{"formula": "1T-VTe2", "sg": "P-3m1", "case": "-1.5% biaxial strain in the (0001) plane", "xc": "rev-vdW-DF2", "N(E) within ~0.2 eV of EF [states/eV per atom]": 0.714, "Fermi-surface average of vF [10⁵ m/s]": 3.086, "electron spin polarization in an energy window around EF [%]": -2.47, "largest local magnetic moment (spin contribution) [Bohr magnetons]": 0.670, "magnetocrystalline anisotropy energy density (positive for an easy axis) [MJ/m³]": -1.219, "orbital magnetic moment of the most magnetic element [Bohr magnetons]": -0.007}
{"formula": "Si4C3Ge", "sg": "Pm", "xc": "LDA", "N(E) within ~0.2 eV of EF [states/eV per atom]": 0.125}
{"formula": "CaIrPb2", "sg": "Cmcm", "xc": "r2SCAN", "N(E) within ~0.2 eV of EF [states/eV per atom]": 0.483}
{"formula": "LaIr2Zn2", "sg": "I4/mmm", "case": "under +3.6% shear between [100] and [001]", "xc": "r2SCAN", "N(E) within ~0.2 eV of EF [states/eV per atom]": 0.413, "strain energy [meV atom⁻¹]": 1.618, "τ [GPa]": 0.773}
{"formula": "BaAu2Si", "sg": "P63/mmc", "xc": "r2SCAN", "N(E) within ~0.2 eV of EF [states/eV per atom]": 0.398, "Hill shear modulus [GPa]": 23.11, "Young's modulus (Voigt–Reuss–Hill average) [GPa]": 62.09, "C11 [GPa]": 104.2, "C12 [GPa]": 53.34, "C13 [GPa]": 47.33}
{"formula": "FeAuSb4", "sg": "P2/m", "case": "biaxially strained by +3% in the (001) plane", "xc": "r2SCAN", "N(E) within ~0.2 eV of EF [states/eV per atom]": 0.577, "strain energy [meV atom⁻¹]": 22.53, "mean biaxial stress (tension positive) [GPa]": 4.821}
{"formula": "ordered MnSi0.5Ge0.5", "sg": "P21", "case": "+1.6% biaxial strain parallel to (001), zero out-of-plane strain", "xc": "r2SCAN", "N(E) within ~0.2 eV of EF [states/eV per atom]": 0.417, "electron spin polarization in an energy window around EF [%]": -16.46, "largest local magnetic moment (spin contribution) [Bohr magnetons]": 2.554}
{"formula": "Sc4PdCu2Ga", "sg": "R-3m", "case": "biaxially strained by -0.5% in the (11-20) plane", "xc": "PBEsol", "N(E) within ~0.2 eV of EF [states/eV per atom]": 0.744, "strain energy [meV atom⁻¹]": 0.546, "mean biaxial stress (tension positive) [GPa]": -0.911}
{"formula": "Lu3SiN", "sg": "Cmcm", "case": "on the lattice of Y3SiN", "xc": "r2SCAN", "N(E) within ~0.2 eV of EF [states/eV per atom]": 0.622}
{"formula": "Mg5Pd4Pt", "sg": "P4/mmm", "xc": "PBEsol", "remark": "doubtful", "N(E) within ~0.2 eV of EF [states/eV per atom]": 0.255}
{"formula": "AuAg4In", "sg": "Cmmm", "xc": "r2SCAN", "N(E) within ~0.2 eV of EF [states/eV per atom]": 0.271, "Hill shear modulus [GPa]": 27.02, "Young's modulus (Voigt–Reuss–Hill average) [GPa]": 74.53, "Poisson's ratio (Voigt–Reuss–Hill average)": 0.379, "polycrystalline P-wave velocity [km s⁻¹]": 3.486, "transverse elastic wave velocity in the polycrystal [km s⁻¹]": 1.538}
{"formula": "BaAg2ZnSn", "sg": "Imm2", "xc": "rev-vdW-DF2", "N(E) within ~0.2 eV of EF [states/eV per atom]": 0.370}